Calculated properties

With r2SCAN+U, we obtain for W2(PO4)3 (R-3) a mean Bader charge (W) of 2.88 e, a mean Bader charge (P) of 3.92 e and a mean Bader charge (O) of -1.46 e. Calculations on NiIr2Zn5 (I4/mmm) with r2SCAN yield a mean Bader charge (Ni) of -0.10 e, a mean Bader charge (Ir) of -0.92 e and a mean Bader charge (Zn) of 0.39 e. With r2SCAN, we obtain for ZrTa2Tc3 (P4/mmm) a mean Bader charge (Zr) of 1.36 e, a mean Bader charge (Ta) of 1.04 e and a mean Bader charge (Tc) of -1.15 e. Calculations on C26H38N6Ni (C2/m) with r2SCAN+rVV10 yield a mean Bader charge (N) of -1.37 e, a mean Bader charge (H) of 0.04 e, a mean Bader charge (Ni) of 0.69 e and a mean Bader charge (C) of 0.22 e. With r2SCAN, we obtain for CrNi7As2Te2 (I4/mmm) a mean Bader charge (Cr) of 0.85 e, a mean Bader charge (Ni) of -0.08 e, a mean Bader charge (As) of -0.14 e and a mean Bader charge (Te) of 0.00 e. With r2SCAN, we obtain for Ca2Ni3IrSi4 (P-4m2) a mean Bader charge (Ca) of 1.37 e, a mean Bader charge (Ni) of -0.67 e, a mean Bader charge (Ir) of -1.89 e and a mean Bader charge (Si) of 0.29 e. Calculations on K4Y3MnTe8 (R-3m) with r2SCAN+rVV10 yield a mean Bader charge (K) of 0.79 e, a mean Bader charge (Y) of 1.88 e, a mean Bader charge (Mn) of 1.05 e and a mean Bader charge (Te) of -1.23 e. Calculations on ScCu2Zn2 (I4/mmm) with r2SCAN yield a mean Bader charge (Sc) of 1.62 e, a mean Bader charge (Cu) of -0.78 e and a mean Bader charge (Zn) of -0.03 e. Calculations on LuRh3C (Pm-3m) with r2SCAN yield a mean Bader charge (Lu) of 1.70 e, a mean Bader charge (Rh) of -0.31 e and a mean Bader charge (C) of -0.77 e. With r2SCAN, we obtain for KCd(OCN)3 (Pnma) a mean Bader charge (K) of 0.90 e, a mean Bader charge (Cd) of 1.35 e, a mean Bader charge (C) of 2.04 e, a mean Bader charge (O) of -1.26 e and a mean Bader charge (N) of -1.52 e. With r2SCAN+rVV10, we obtain for C8F8 (I41/a) a mean Bader charge (C) of 0.67 e and a mean Bader charge (F) of -0.67 e. With r2SCAN, we obtain for ThVO4Cl (C2/m) a mean Bader charge (Th) of 2.85 e, a mean Bader charge (V) of 2.30 e, a mean Bader charge (O) of -1.11 e and a mean Bader charge (Cl) of -0.71 e.